Computed values

Cd₃Se₂S (space group Cc) / r²SCAN+rVV10 and r²SCAN / dimensionless Fröhlich coupling strength for electrons 0.416 / electron polaron binding energy E_p 12 meV / e⁻ polaron eff. mass 0.12 m0 / Fröhlich coupling constant α for holes 1.06 / hole polaron binding energy 31 meV / average ħω_LO 29 meV
silicon disulfide (space group Pna2₁) / r²SCAN / average on-site force constant of Si 299 N/m / average on-site force constant of S 176 N/m
karrooite (magnesium dititanate), Ti 2p3/2 / HSE06 / core-level binding energy referenced to the VBM 455.15 eV
Bi₃NbO₇ (space group P1̄), p-type carriers / r²SCAN + spin-orbit coupling / absolute Seebeck coefficient S(T = 600 K) at doping level N = 1e+18 cm⁻³ 686 μV K⁻¹ / absolute Seebeck coefficient S(T = 600 K) at doping level N = 1e+19 cm⁻³ 488 μV K⁻¹ / absolute Seebeck coefficient S(T = 600 K) at doping level N = 1e+20 cm⁻³ 295 μV K⁻¹ / absolute Seebeck coefficient S(T = 600 K) at doping level N = 1e+21 cm⁻³ 118 μV K⁻¹
cobalt indate (space group Fd3̄m), at a temperature of 300 K / r²SCAN+U / frequency at which the normalised accumulated lattice thermal conductivity for 100 nm crystallites reaches 50% 82 cm-1 / frequency at which the normalised accumulated lattice thermal conductivity for 100 nm crystallites reaches 90% 186 cm-1
zinc azide (space group P2₁/c), mobile electrons / HSE06 + spin-orbit coupling (remark: The electrons are so heavy that they may hop rather than move in bands, which the calculation assumes) / absolute Seebeck coefficient S(T = 900 K) at doping level N = 1e+18 cm⁻³ -780 μV K⁻¹ / absolute Seebeck coefficient S(T = 900 K) at doping level N = 1e+19 cm⁻³ -581 μV K⁻¹ / absolute Seebeck coefficient S(T = 900 K) at doping level N = 1e+20 cm⁻³ -382 μV K⁻¹ / absolute Seebeck coefficient S(T = 900 K) at doping level N = 1e+21 cm⁻³ -180 μV K⁻¹
Y₆Al₂SiS₁₄ (space group P3) / r²SCAN / maximum longitudinal piezoelectric stress coefficient 1.65 C m⁻² / largest longitudinal piezoelectric modulus d 53.8 pC/N / largest shear piezoelectric strain coefficient 58.4 pC/N / abs(d_h) 12.9 pC/N / largest longitudinal open-circuit electric field per unit uniaxial stress 203 mV m/N / highest thickness coupling coefficient k_t² 18.9 %
orthorhombic CsAgCl₂ / r²SCAN and r²SCAN+rVV10 / high-frequency dielectric constant ε_∞ 3.18 / vibrational part of the static dielectric constant 4.23 / index of refraction 1.78 / Δn 0.028 / optical reflectivity at photon energies below E_g 0.079 / electronic polarizability volume 11.6 Å³ per formula unit
Ag₃TaTe₄ (space group P4̄3m) / r²SCAN+rVV10 / maximum phonon frequency 201 cm-1 / maximum ω_LO(Γ) 201 cm-1 / average phonon frequency ⟨ω⟩ 112 cm-1 / Debye temperature θ_D from the average phonon frequency 215 K / max. phononic bandgap width 23 cm-1 / vibrational zero-point energy 20.9 meV atom⁻¹
CsP₄N₇ (space group Pnma) / r²SCAN / E above hull 0.0 meV atom⁻¹ / E_coh 4.60 eV/atom / calculated density 4.00 g/cm³
BaCa₂V₂O₈ (space group R3̄), at a temperature of 300 K / r²SCAN / phononic part of the thermal conductivity for heat flow along the crystallographic a axis 2.0 W/(m K) / LTC along the b-axis 2.0 W/(m K) / κ_L,c 2.4 W/(m K)
chalcopyrite CuBSe₂ / r²SCAN + spin-orbit coupling / undoped a-axis Seebeck coefficient at 900 K -354 μV K⁻¹ / undoped c-axis Seebeck coefficient at 900 K -203 μV K⁻¹